Calculated properties

Calculations on the gas-phase dissociative electron attachment e⁻ + AlCl2(NEt2) → AlCl(NEt2)⁻ + Cl with PBE0-D3(BJ)//ωB97X-D3(BJ) (remark: not checked against measurements) yield a thermochemical threshold energy at 0 K of 3.31 eV.
With ωB97M-V//ωB97X-D3(BJ), we obtain for the gas-phase DEA channel BF(NH2) + e⁻ → BF + NH2⁻ (remark: not checked against measurements) a thermochemical threshold energy at 0 K of 2.60 eV.